Calculated properties

cubic Li-Lu-Pd-Sn compound LiLuPdSn [F-43m] by SG4 -> hole effective mass (harmonic mean over directions) 0.232 m0, modulus of rigidity (Hill average) 55.87 GPa, Young's modulus E in the Hill approximation 140.6 GPa, C<sub>11</sub> 141.4 GPa, C<sub>12</sub> 74.50 GPa
rhombohedral Sn<sub>3</sub>SbO<sub>4</sub>F<sub>3</sub> [R3] by r²SCAN+rVV10 -> hole effective mass (harmonic mean over directions) 2.526 m0